{"compound": "β-trigermanium tetranitride", "method": "PBE", "ΔEf [eV per atom]": -0.03, "measured": "Ge3N4 (phase not stated): formation enthalpy -65.3 kJ/mol, or -0.0967 eV/atom (298 K)"}
{"compound": "BaSn", "space_group": "Cmcm", "method": "LDA", "remark": "doubtful", "mean Fermi speed [10⁵ m/s]": 3.379}
{"compound": "SnPtSe2S2", "system": "2D form", "method": "PBE", "remark": "without LO-TO splitting", "highest phonon wavenumber at q = 0 (without LO–TO splitting) [cm⁻¹]": 321}
{"compound": "GaAlO3", "space_group": "R32", "system": "at the lattice parameters of InAlO3", "method": "LDA", "εs": 20.9}
{"compound": "CoPdPt2Ni4", "space_group": "Pmmm", "method": "EAM (force field)", "atomic volume [Å3/atom]": 12.2}
{"compound": "HfO2 (hafnium(IV) oxide)", "space_group": "P-3m1", "method": "PBE+D3(BJ)", "density [g/cm^3]": 8.364, "mean nearest-neighbour (NN) spacing [Å]": 2.098, "a-axis length [Å]": 3.227, "unit-cell parameter c [Å]": 4.634, "⟨d⟩ from the O site to its 3 NNs [Å]": 2.098, "measured": "HfO2 (phase not stated): density 10.108 g/cm³ (X-ray diffraction)"}
{"compound": "HfV3O8", "space_group": "C2/m", "method": "PBE", "magnetic moment per atom [μ_B/atom]": 0.25}
{"compound": "Pt2AgCu", "space_group": "Fm-3m", "method": "PBE", "atomic volume [Å3/atom]": 15.4}
{"compound": "Al4SbN3", "space_group": "Cm", "method": "MACE-MPA-0 (machine-learned potential)", "ΔEf [eV per atom]": -0.78}
{"compound": "CsMgF3 (caesium magnesium fluoride)", "space_group": "Pm-3m", "method": "PBE", "lowest zone-centre optic mode frequency (negative when imaginary) [cm⁻¹]": 140.5, "mean electronic dielectric constant ε∞": 2.427, "n_avg (long-wavelength limit, mean over directions)": 1.558, "double refraction (ne − no)": 0.000}
{"compound": "TiP (titanium(III) phosphide)", "space_group": "P63/mmc", "system": "at the lattice parameters of TiAs", "method": "PBEsol", "DOS near EF (about ±0.2 eV) [states/eV per atom]": 0.476}
{"compound": "ordered Sc0.8In0.2N", "space_group": "R-3m", "system": "under uniaxial strain of -1.5% in the [11-20] direction", "method": "r2SCAN", "remark": "doubtful", "conduction-band effective mass [mₑ]": 0.40}
{"compound": "GaAl2PAs2", "space_group": "Cm", "method": "PBE+D3", "theoretical minimum direct band gap [eV]": 1.677}
{"compound": "HfTi2VSi4", "space_group": "Pmm2", "system": "external pressure of 8 GPa", "method": "TPSS", "DOS near EF (about ±0.2 eV) [states/eV per atom]": 0.524}
{"compound": "Co3Pd", "space_group": "Imm2", "method": "MEAM (force field)", "remark": "without LO-TO splitting", "highest phonon wavenumber at q = 0 (without LO–TO splitting) [cm⁻¹]": 327}
{"compound": "ordered Ga0.25Al0.75As", "space_group": "Pm", "system": "under +0.75% shear between [001] and [100]", "method": "MACE-MPA-0+D3(BJ) (machine-learned potential)", "E_strained − E_unstrained [meV atom⁻¹]": 0.109, "shearing stress (τ) [GPa]": 0.203}
{"compound": "wurtzite beryllium telluride", "system": "+1.5% (0001) biaxial strain", "method": "PBE", "atomic volume [Å3/atom]": 23.3}
{"compound": "YInO3 (yttrium indate)", "space_group": "R3c", "method": "LDA", "conduction-band effective mass [mₑ]": 0.38}
{"compound": "ordered Mg0.5Cd0.5SnO2", "space_group": "Pm", "method": "PBEsol", "direction-averaged hole mass mh (harmonic mean) [mₑ]": 1.669}
{"compound": "WReO6", "space_group": "P4/mmm", "system": "-2.4% (001) biaxial strain", "method": "PBE", "atomic volume [Å3/atom]": 13.1}
{"compound": "Co5Al2Cu", "space_group": "P3m1", "method": "PBE", "magnetic moment per atom [μ_B/atom]": 0.82}
{"compound": "ZrTiO4", "space_group": "Cm", "system": "+2% biaxial strain in the (001) plane", "method": "PET-OMat-S+D3(BJ) (machine-learned potential)", "remark": "doubtful", "atomic volume [Å3/atom]": 13.8}
{"compound": "YGaAlN3", "space_group": "P1", "method": "PBE", "remark": "doubtful: it includes the strain energy of another functional's geometry", "ΔEf [eV per atom]": -1.10}
{"compound": "Pb2SiC", "space_group": "P-6m2", "method": "LDA", "lowest zone-centre optic mode frequency (negative when imaginary) [cm⁻¹]": -207.0}